Simulation summary

When Y2Sc2AlN5 (Cm) is calculated with PET-OMat-S (machine-learned potential), the V/N is 12 Å3/atom.
When an isolated sheet of HfSTe (+0.5% in-plane biaxial strain) is calculated with PBEsol (remark: doubtful), the work function φ is 4.8 eV.
We ran PET-MAD-S 1.6 (machine-learned potential) on SnAu6Ge (Pmm2) ((001) in-plane biaxial strain of -0.8%) (remark: doubtful: it relaxed to a cell whose proportions differ from the given one's by over 8%) and found that its elastic strain energy is 0.588 meV atom⁻¹ and its average in-plane stress (σ_xx + σ_yy)/2 (tensile > 0) is -0.671 GPa.
When unstrained CdSe (P63mc) is measured, the electronic permittivity is 6.1 and the refractive index is 2.49. We ran PBEsol on CdSe (F-43m) (on the lattice of CdS) (remark: doubtful) and found that its average high-frequency dielectric constant is 7.915 and its n_avg (long-wavelength limit, mean over directions) is 2.813.
We ran rigid-ion Morse (force field) on Ca3ZnO4 (Pm-3m) and found that its Voigt–Reuss–Hill shear modulus is 70.61 GPa, its E_VRH is 178.3 GPa, its structural energy difference relative to the Imm2 form is -107.3 meV atom⁻¹, its Poisson's ratio ν_H in the Hill approximation is 0.262, its longitudinal wave speed c_L in a polycrystal is 7.361 km/s and its shear sound speed (polycrystalline) is 4.178 km/s.
When Si2GeO6 (C222) ((010) in-plane biaxial strain of -1%) is calculated with PET-MAD-S 1.6 (machine-learned potential), the elastic strain energy is 1.514 meV atom⁻¹ and the average in-plane stress (σ_xx + σ_yy)/2 (tensile > 0) is -1.734 GPa.
We ran r2SCAN+rVV10 on AlGa2ScO6 (P-6m2) and found that its bulk modulus B is 203 GPa.
We ran PBE on GaSc3O6 (R-3) and found that its unit cell dimension a is 5.307 Å, its cell length c is 14.79 Å, its mass density is 4.151 g/cc, its mean nearest-neighbour distance is 2.052 Å, its min. Ga–1NN distance is 2.041 Å and its maximum first-shell bond length around gallium is 2.041 Å.
We ran PBEsol on LaScSi2O7 (C2) (+0.8% biaxial strain in the (010) plane) and found that its m_e* is 2.16 m₀.
When HgZnS2 (P-4m2) is calculated with PBEsol+D3(BJ) (remark: without LO-TO splitting), the highest phonon wavenumber at q = 0 (without LO–TO splitting) is 312 cm^-1.
When AgBa2Sb (Fm-3m) ((110) in-plane biaxial strain of -1%) is calculated with PBE, the lowest optical phonon frequency at Γ (imaginary shown as negative) is 53.80 cm^-1.
In the lab, Ca3P2 (phase not stated) shows a density of 2.51 g/cm³. When Ca3P2 (P-3m1) is calculated with r2SCAN, the mass density is 2.274 g/cc, the mean nearest-neighbour distance is 2.877 Å, the unit cell dimension a is 4.678 Å, the cell length c is 7.019 Å and the mean first-shell distance ⟨R⟩ for the Ca site is 2.984 Å.
When an isolated sheet of Sb is calculated with LDA, the calculated E_gap is 1.2 eV.
When LaYSi2O7 (C2) is calculated with PBE, the formation energy is -3.1 eV/atom.
When Si5C7 (Cm) ((010) in-plane biaxial strain of -1%) is calculated with r2SCAN, the density of states within about 0.4 eV of the Fermi energy is 0.083 states/eV per atom, the elastic strain energy is 2.958 meV atom⁻¹ and the average in-plane stress (σ_xx + σ_yy)/2 (tensile > 0) is -4.665 GPa.
When Sr2TiRuO6 (I4/m) (on the lattice of Sr2HfRuO6) is calculated with r2SCAN+rVV10, the density of states within about 0.2 eV of the Fermi energy is 0.239 states/eV per atom, the spin polarization near E_F is -100 % and the largest local magnetic moment (spin contribution) is 1.481 μB.
When Zn7SSe6 (Imm2) is calculated with PBE0, the calculated minimum direct band gap is 3.181 eV.
When SiGe5N8 (Pm) is calculated with PBE, the V/N is 12 Å3/atom.
We ran LDA on GeFCl (P4/nmm) and found that its m_e* is 0.41 m₀.
When NiPdSi2 (P21/m) ((001) in-plane biaxial strain of -1.5%) is calculated with PBEsol, the density of states within about 0.4 eV of the Fermi energy is 0.281 states/eV per atom, the elastic strain energy is 6.498 meV atom⁻¹ and the average in-plane stress (σ_xx + σ_yy)/2 (tensile > 0) is -5.144 GPa.
When K6CSe (R-3m) is calculated with AM05, the formation energy is 0.2 eV/atom.
When GaScO3 (R32) (R32-type order, 12% pairs of dissimilar atoms) is calculated with MACE-MPA-0 (machine-learned potential), the bulk modulus B is 180 GPa.
We ran PBE+D3(BJ) on SbVS4 (P3m1) ((0001) in-plane biaxial strain of -3%) and found that its magnetization M is 0.2 μB per atom.
We ran PBE on HfZrGe2O8 (I-4m2) and found that its V/N is 12 Å3/atom.